Computed values

Calculations on LaBiRu2O6 (lanthanum bismuth ruthenium oxide) (R32) with GGA-PBEsol yield a mass density of 8.944 g/cc, an average nearest-neighbor distance ⟨d_NN⟩ of 2.090 Å, an a-axis lattice constant of 5.730 Å, a unit-cell edge length c of 12.65 Å and a mean distance between the ruthenium site and the 6 closest atoms of 2.031 Å.